Hf2NbNi6Ga3 (Immm) | SevenNet-l3i5 (machine-learned potential) (remark: doubtful: the cell and its end members may not have kept one structure) | energy of mixing from NbNi2Ga and HfNi2Ga in the Fm-3m structure -4.272 meV/atom
HfNb2Ni6Ga3 (Immm) | DFT-r2SCAN (remark: doubtful: the cell and its end members may not have kept one structure) | energy of mixing from NbNi2Ga and HfNi2Ga in the Fm-3m structure -5.459 meV/atom